We ran r²SCAN+D3(BJ) on C4H6Cl10Ge4 [P-1] (under uniaxial strain of -0.5% in the [010] direction) and found that its calculated smallest direct gap is 4.426 eV.